Simulation summary

Calculations on Ni2Mo3O8 [P63mc, No. 186] with r²SCAN+rVV10 yield a theoretical density of 6.35 g/cm3, a decomposition energy (negative if stable) of 10 meV atom⁻¹ and a crystal binding energy relative to isolated atoms of 5.75 eV per atom.
Experimentally, CaO (Fm-3m) has a cohesive energy of 5.43 eV per atom. Experimentally, CaO (phase not stated) has a density of 3.35 g/cm³ (cubic). Calculations on CaO [P63/mmc] with r²SCAN yield a theoretical density of 2.84 g/cm3, a decomposition energy (negative if stable) of 101 meV atom⁻¹ and a crystal binding energy relative to isolated atoms of 5.58 eV per atom.
Calculations on K12Zn6OTe11 [Cm, No. 8] with r²SCAN+rVV10 yield a theoretical density of 3.79 g/cm3, a decomposition energy (negative if stable) of 37 meV atom⁻¹ and a crystal binding energy relative to isolated atoms of 2.77 eV per atom.
With r²SCAN+rVV10, we obtain for SnGeO3 [R-3, No. 148] a theoretical density of 5.44 g/cm3, a decomposition energy (negative if stable) of 22 meV atom⁻¹ and a crystal binding energy relative to isolated atoms of 4.94 eV per atom.
With r²SCAN, we obtain for LaRh2P2 [P4/nmm, No. 129] a theoretical density of 7.97 g/cm3, a decomposition energy (negative if stable) of 2 meV atom⁻¹, a crystal binding energy relative to isolated atoms of 5.55 eV per atom and a density of states at the Fermi level of 0.50 per eV per atom.
With r²SCAN, we obtain for Sc3Co2Al [Fd-3m, No. 227] a theoretical density of 4.57 g/cm3, a decomposition energy (negative if stable) of 96 meV atom⁻¹, a crystal binding energy relative to isolated atoms of 4.48 eV per atom and a density of states at the Fermi level of 0.79 per eV per atom.
Calculations on Sr6Mn2Fe2O13 [Pc, No. 7] with r²SCAN+U yield a theoretical density of 5.21 g/cm3, a decomposition energy (negative if stable) of 20 meV atom⁻¹ and a density of states at the Fermi level of 0.04 per eV per atom.
With r²SCAN, we obtain for Cu12GeV4Te16 [I-43m, No. 217] a theoretical density of 6.01 g/cm3, a decomposition energy (negative if stable) of 82 meV atom⁻¹ and a crystal binding energy relative to isolated atoms of 3.41 eV per atom.
With r²SCAN, we obtain for PdCu47Ge6 [P1] a theoretical density of 9.12 g/cm3, a decomposition energy (negative if stable) of 13 meV atom⁻¹, a crystal binding energy relative to isolated atoms of 3.90 eV per atom and a density of states at the Fermi level of 0.28 per eV per atom.
With r²SCAN, we obtain for LiCuCdGeS4 [Pna21] a theoretical density of 3.87 g/cm3, a decomposition energy (negative if stable) of 17 meV atom⁻¹ and a crystal binding energy relative to isolated atoms of 3.53 eV per atom.
With B3LYP, we obtain for Pt7IrO15F [R3, No. 146] a theoretical density of 12.28 g/cm3 and a decomposition energy (negative if stable) of 139 meV atom⁻¹.
With r²SCAN+rVV10, we obtain for KSc8B12 [Pmma, No. 51] a theoretical density of 2.89 g/cm3, a decomposition energy (negative if stable) of 81 meV atom⁻¹, a crystal binding energy relative to isolated atoms of 5.96 eV per atom and a density of states at the Fermi level of 0.41 per eV per atom.
Calculations on Sc6Zr21C26 [Fm-3m] with r²SCAN yield a theoretical density of 5.90 g/cm3, a decomposition energy (negative if stable) of 21 meV atom⁻¹, a crystal binding energy relative to isolated atoms of 7.35 eV per atom and a density of states at the Fermi level of 0.20 per eV per atom.
Calculations on Ta3NbGa2C [Fd-3m, No. 227] with r²SCAN yield a theoretical density of 12.48 g/cm3, a crystal binding energy relative to isolated atoms of 6.70 eV per atom and a density of states at the Fermi level of 0.26 per eV per atom.
Calculations on Gd2Al2Si3O12 [I41/acd] with r²SCAN yield a theoretical density of 5.16 g/cm3 and a crystal binding energy relative to isolated atoms of 6.61 eV per atom.
Calculations on Hf2OsBi [P4/mmm] with r²SCAN yield a theoretical density of 14.84 g/cm3, a crystal binding energy relative to isolated atoms of 6.04 eV per atom and a density of states at the Fermi level of 0.729 per eV per atom.
Calculations on Cu3Sn2Si3P6 [I-43m, No. 217] with r²SCAN+rVV10 yield a theoretical density of 4.66 g/cm3, a decomposition energy (negative if stable) of 61 meV atom⁻¹ and a crystal binding energy relative to isolated atoms of 4.08 eV per atom.
With r²SCAN+D4, we obtain for TiSeS [P-3m1] a theoretical density of 4.19 g/cm3 and a density of states at the Fermi level of 0.11 per eV per atom.
With r²SCAN+rVV10, we obtain for BeGaPTe [R3m, No. 160] a theoretical density of 4.65 g/cm3, a decomposition energy (negative if stable) of 14 meV atom⁻¹ and a crystal binding energy relative to isolated atoms of 3.72 eV per atom.
With r²SCAN, we obtain for Ba3Ca4Ge13 [P21/m] a theoretical density of 4.95 g/cm3, a crystal binding energy relative to isolated atoms of 3.80 eV per atom and a density of states at the Fermi level of 0.132 per eV per atom.
Calculations on Hf3TaMo4C8 [P63/mmc, No. 194] with r²SCAN yield a theoretical density of 11.23 g/cm3, a decomposition energy (negative if stable) of 74 meV atom⁻¹, a crystal binding energy relative to isolated atoms of 7.42 eV per atom and a density of states at the Fermi level of 0.21 per eV per atom.
Measurements on BP (F-43m) find a cohesive energy of 984 kJ/mol (heats of formation). Measurements on BP (zincblende, F-43m) find a density of 2.94 g/cm³. Calculations on BP [P63mc, No. 186] with r²SCAN+rVV10 yield a theoretical density of 2.99 g/cm3, a decomposition energy (negative if stable) of -302 meV atom⁻¹ and a crystal binding energy relative to isolated atoms of 5.42 eV per atom.
With r²SCAN+rVV10, we obtain for Cs3Pt4Sn2 [Fmm2] a theoretical density of 6.76 g/cm3, a decomposition energy (negative if stable) of 89 meV atom⁻¹, a crystal binding energy relative to isolated atoms of 4.06 eV per atom and a density of states at the Fermi level of 0.49 per eV per atom.
With r²SCAN, we obtain for Ti7Al13 [Pmmm] a theoretical density of 3.60 g/cm3, a decomposition energy (negative if stable) of 41 meV atom⁻¹, a crystal binding energy relative to isolated atoms of 4.40 eV per atom and a density of states at the Fermi level of 0.41 per eV per atom.